Simulation summary

A neutral Se-on-Te antisite (next to 2 Bi and 1 Sb) in BiSb3Se3Te3 (space group Pm) (40-atom cell, from the pure elements) was studied in rev-vdW-DF2 (remark: doubtful: it includes the strain energy of another functional's geometry), where its defect formation energy equals -0.29 eV. The point defect V_Ti[0] in TiWSe₂Te₂ (space group #156) (24-atom cell, from the pure elements) was studied in rev-vdW-DF2, where its defect formation energy equals 3.16 eV. Within DFT (LDA), the point defect V_Ge[0] (site 5 of 9) in Ge₉Si (space group #160) (30-atom cell, Si-rich) (remark: doubtful) is found to have a defect formation energy of 2.35 eV. Within DFT (r2SCAN), a neutral Cl vacancy (6-fold site) in Li6VCl8 (space group Fm-3m) (30-atom cell, from the pure elements) is found to have a defect formation energy of 5.06 eV. The point defect V_N[0] (site 8 of 8) in GeSi₅N₈ (space group #6) (28-atom cell, from the pure elements) was studied in PBE+D3(BJ) (remark: doubtful: it includes the strain energy of another functional's geometry), where its defect formation energy equals 3.40 eV. Within DFT (r2SCAN), the point defect Hᵢ[0] in NbTaN (space group #156) (27-atom cell, from the pure elements) (remark: doubtful: it includes the strain energy of another functional's geometry) is found to have a defect formation energy of 0.33 eV. The point defect In_Cu[0] in In₂AgCuS₄ (space group #115) (32-atom cell, from the pure elements) was studied in PET-MAD-S 1.6 (machine-learned potential), where its defect formation energy equals 1.37 eV. The point defect V_N[0] (next to 6 Hf) in Zr₂Hf₃N₅ (space group #166) (30-atom cell, from the pure elements) was studied in DFT (LDA) (remark: doubtful: it includes the strain energy of another functional's geometry), where its defect formation energy equals 4.58 eV. Within DFT (PBEsol), a neutral S vacancy (6-fold site) in Ba3SnS5 (space group I4/mcm) (36-atom cell, from the pure elements) is found to have a defect formation energy of 1.14 eV. Within DFT (LDA), the point defect Wᵢ[0] in WNbS₄ (space group #187) (24-atom cell, from the pure elements) (remark: doubtful: it includes the strain energy of another functional's geometry) is found to have a defect formation energy of 0.04 eV. The point defect V_Ru[0] in In₂RuLi (space group #225) (32-atom cell, from the pure elements) was studied in DFT (LDA) (remark: doubtful: it includes the strain energy of another functional's geometry), where its defect formation energy equals -0.14 eV. The point defect V_As[0] (next to 4 Sc and 2 Th) in Sc₃ThAs₄ (space group #221) (32-atom cell, from the pure elements) was studied in MACE-MPA-0 (machine-learned potential), where its defect formation energy equals 3.18 eV.